Computed values

Q: What does GGA-PBE give for defect chalcopyrite CdIn2Se4 (space group I-4)?
A: The hole mass (harmonic mean over directions) is 0.258 m_e.

Q: What does GGA-PBEsol give for In3Al3PAs5 (space group Cm) (-4.5% uniaxial strain along [001])?
A: The hole mass (harmonic mean over directions) is 0.139 m_e, the energy relative to the unstrained cell is 15.25 meV/atom and the uniaxial stress, positive in tension is -4.393 GPa.

Q: What does optB88-vdW give for h-BN (space group P63/mmc) (remark: doubtful)?
A: The hole mass (harmonic mean over directions) is 0.957 m_e.

Task: estimate the r²SCAN result for Sb2O5 (space group P21/c) (+1.6% biaxial strain in the (100) plane, other dimensions held) (remark: doubtful).
Answer: hole mass (harmonic mean over directions) 1.262 m_e

Q: What does GGA-PBEsol give for a 2D sheet of InSe (+2% uniaxial strain along a shortest lattice vector)?
A: The hole mass (harmonic mean over directions) is 0.660 m_e, the energy relative to the unstrained cell is 1.560 meV/atom and the uniaxial stress, positive in tension is 0.573 N/m.

Task: estimate the GGA-PBE result for Sc3InAlN5 (space group R3m) (-1% uniaxial strain along [1-100]).
Answer: hole mass (harmonic mean over directions) 0.647 m_e, energy relative to the unstrained cell 1.179 meV/atom and uniaxial stress, positive in tension -3.257 GPa

Task: estimate the BLYP result for BeCdSeS (space group Pmm2).
Answer: hole mass (harmonic mean over directions) 0.371 m_e

Task: estimate the GGA-PBEsol result for LiAu7O4 (space group C2/m).
Answer: hole mass (harmonic mean over directions) 0.237 m_e